DFT results

Calculations on NV⁻ in strained 3C-SiC (3 back-site Sn atoms, ε = (+2, +2, −2)%) with PBE spin-spin tensor yield a ZFS parameter D of 1185 MHz.